Ir_Ta in anosovite-type Ta3N5 (site 8f (6 × N, mean bond length 2.09 Å)) was studied in r²SCAN (remark: the spin is unsure), where its unpaired electrons (charge +6) equals 0.0, its unpaired electrons (charge +5) equals 1, its unpaired electrons (charge +4) equals 2, its unpaired electrons (charge +3) equals 1, its unpaired electrons (charge -1) equals 1 and its unpaired electrons (charge -2) equals 0.0. Ca_Hf in HfZrO4 (space group P-1, triclinic) (chemically ordered alloy) was studied in r²SCAN, where its unpaired electrons (charge 0) equals 0.0, its unpaired electrons (charge -1) equals 1 and its unpaired electrons (charge -2) equals 0.0. Within r²SCAN, Cd_Si in ZrSiO4 (space group I4_1/amd, tetragonal) is found to have a unpaired electrons (charge +2) of 0.0, a unpaired electrons (charge +1) of 1, a unpaired electrons (charge -1) of 1, a unpaired electrons (charge -2) of 0.0, a local moment on the Cd atom (charge +1, in its PAW sphere) of 0.00 μB and a local moment on the Cd atom (charge -1, in its PAW sphere) of 0.14 μB.